[r²SCAN on HSE06 geometries] monoclinic hafnia, Sn-W pair (Sn(Hf)–W(Hf)), charge 0, spin 1, about C1 symmetry, nucleus: Hf with 7 O at 2.05 to 2.25 Å, 3.42 Å from the atom with the most spin: atomic spin population (Voronoi partitioning) = 0.006 electrons
[CCSD(T)//ωB97X-D3(BJ)] gas-phase dissociative ionization e⁻ + MnCpF → MnF⁺ + Cp + 2 e⁻ (remark: not checked against measurements): thermochemical onset at 0 K = 11.44 eV
[LDA] Mn-decorated bcc Mo Σ11(332)[1-10] symmetric tilt GB, substitutional at Mo site, 1.07 solute atoms/nm² (remark: the functionals differ on the solute's moment): Mn solute magnetic moment = 0.00 μB
[HSE06] As vacancy with extra F near the Ga-terminated GaAs(001)/Al2O3 interface, 1.7 Å from interface 1 into the GaAs, whose upper (001) face is cation-terminated and abuts Al2O3 (remark: one site in one model; includes a wider rearrangement of the stack; its depth differs with its charge; this method missed its lab check): thermodynamic charge-state transition energy (+2/0) from the valence band top of GaAs = 0.23 eV, thermodynamic charge-state transition energy (0/-2) from the valence band top of GaAs = 1.12 eV
[optB88-vdW//rev-vdW-DF2] CH2C(CH2)N* → CH2C(CH)N* + H* on the Ni/Si-terminated NiSi(010) surface (lattice parameters b < a < c) (remark: not checked against measurements): reaction energy with each species adsorbed separately = 0.56 eV
[r²SCAN with semicore states] amorphous multicomponent oxide with In, Ga and Zn cations in a mole ratio of 2:1:3, Zn atom (bonded to 4 O at 1.88 to 2.23 Å), quenched structure 4, no defects (remark: such values missed their lab check; a learned potential made the glass): C_Q (e²qQ/h) of ⁶⁷Zn = 28.5 MHz
[transition-state theory on rev-vdW-DF2//r²SCAN+rVV10] Ge(111), with one H on each top Ge atom, reaction Ge-H* + Si2Cl6 → Ge-Si(SiCl3)Cl2* + HCl (ligand exchange on a hydrogen-ended surface; SiCl3 = trichlorosilyl), 1.25 nm² cell (remark: not checked against measurements): log10 of the number of barrier crossings per second per free site from the gas at 1 Torr, 100 °C = -20.7, log10 of the number of barrier crossings per second per free site from the gas at 1 Torr, 200 °C = -16.2, log10 of the number of barrier crossings per second per free site from the gas at 1 Torr, 300 °C = -13.2, log10 of the number of barrier crossings per second per free site from the gas at 1 Torr, 400 °C = -11.0, log10[k(100 °C)/s⁻¹], starting from the adsorbed state = -11.9, log10[k(200 °C)/s⁻¹], starting from the adsorbed state = -6.6
[ωB97X-D3(BJ)] transition state of the gas-phase protolysis Al(CH3CH(CH3)O)(CH3)F + HF → Al(CH3CH(CH3)O)F2 + CH4, reaction path with 2S+1 = 1: modulus of the imaginary frequency ω‡ = 593 cm^-1, sum of Hirshfeld charges on the atoms of the first reactant = -0.04 e
[r²SCAN+rVV10] ferroelectric Pca2_1 ZrO2(001) film sandwiched between W(110) electrodes under short-circuit conditions, 8 cation planes thick, bcc W strained to fit the film, abrupt single-domain model, polarization counted from cubic fluorite, with 1/2 O added and 1/2 H added for each outermost cation at its top interface, polarized away from the top interface, at the interface that the polarization points away from (remark: not checked against measurements): area-normalised count of contacts from film hydrogen to electrode tungsten = 8.8 per nm², shortest distance from a film hydrogen atom to an electrode tungsten atom = 1.81 Å, avg. contact length, film H to electrode W = 1.93 Å, area-normalised count of contacts from film oxygen to electrode tungsten = 23.8 per nm², shortest distance from a film oxygen atom to an electrode tungsten atom = 1.98 Å, avg. contact length, film O to electrode W = 2.14 Å
[optB88-vdW//rev-vdW-DF2] reaction step from Al(CH3)3F* and WF5* to Al(CH3)2F* and W(CH3)F5* on the W(110) facet (remark: this method puts whole depositions too far uphill; a pose with a barely broken bond is lower; a bond is so stretched that an adsorbate may be little more than its pieces): reaction energy with each species adsorbed separately = 0.37 eV
[LAK on r²SCAN geometries] amorphous In-Ga oxide (In:Ga = 1:2), O atom (bonded to 2 In and 1 Ga; 3.05 Å from the defect) at an O vacancy (charge +2; the missing O was bonded to 2 In and 1 Ga; nearest metals Ga at 2.0 Å, In at 2.1 Å, In at 2.5 Å, In at 3.0 Å and In at 3.2 Å) (remark: such values missed their lab check; a learned potential made the glass): ¹⁷O quadrupolar coupling constant C_Q = 5.68 MHz
[rev-vdW-DF2] Al(N(CH3)2)F2 adsorbed on Al/Ru-terminated RuAl(110): ΔE_ZPE upon adsorption = 0.02 eV, net charge of the adsorbed species by Bader analysis = -0.10 e, Δφ on adsorption at 1.01 nm² per adsorbate = 0.13 eV, harmonic ν_max of the adsorbate = 3010 cm^-1
[LAK with a full core hole on r²SCAN geometries] indium zinc oxide (amorphous, 1 In per 2 Zn), O atom (neighbours Zn at 1.91 Å (which has 4 O), Zn at 1.94 Å (4 O), Zn at 1.97 Å (4 O), Zn at 2.01 Å (4 O)), defect-free, melt-quenched sample 2, broadened by 1 eV, energy scale aligned to the experimental peak of ZnO (remark: not checked against measurements; a learned potential made the glass): peak absorption cross section at the oxygen K edge (1st peak out of 2) = 1.38 Mb, σ_peak (O K-edge, 2nd of 2 peaks) = 0.49 Mb
[ωB97M-V/SMD//B3LYP-D4] NH3-assisted hydrolysis of the Si–Si bond in the silicon cluster model SiH2(OH)-SiH3 in aqueous solution, 3 extra explicit H2O, [etchant] = 1 M, associative pathway (remark: this method missed its lab check): in vacuo electronic energy contribution to the free energy of activation at 25 °C = 54.4 kJ/mol, continuum solvation contribution to ΔG‡ at 25 °C = -62.1 kJ/mol, vibrational zero-point term in the activation Gibbs energy at T = 25 °C = 11.0 kJ/mol, thermal enthalpy contribution to ΔG‡ at 25 °C = -1.9 kJ/mol, entropic component of the activation free energy (−TΔS, 25 °C) = 52.0 kJ/mol
[HSE06] a Si dangling bond (backed by two N and one O) with As in place of the Si near the interface of Si4O5N2 on Si(001), 4.1 Å into the amorphous Si4O5N2 from interface 1 (remark: one site in one model; not checked against measurements): passivation reaction energy (negative if exothermic) exchanging atoms with grey As and Si (Fermi level at mid-gap of Si) = 2.42 eV
[r2SCAN] indium zinc oxide (amorphous, 5 In per 1 Zn), metal atom (of those within 4 Å) whose 1s level changes most at an O vacancy (charge +2) (remark: such values missed their lab check, which had only other elements; a learned potential made the glass; some sites aren't minima in HSE06; some sites include a lasting rearrangement of the glass): average absolute ¹¹⁵In quadrupole coupling constant C_Q over 28 sites occupied by In = 257 MHz, ¹¹⁵In nuclear quadrupole coupling constant C_Q (absolute value, minimum over 28 indium sites) = 91 MHz, maximum magnitude of the ¹¹⁵In quadrupolar coupling constant C_Q over 28 In sites = 498 MHz, 1σ scatter of absolute ¹¹⁵In C_Q values over 28 sites occupied by In = 91 MHz, mean absolute nuclear quadrupole coupling constant C_Q of indium-115 across the 6 sites with 4 bonded oxygen neighbours = 341 MHz, mean absolute nuclear quadrupole coupling constant C_Q of indium-115 across the 18 sites with 5 bonded oxygen neighbours = 237 MHz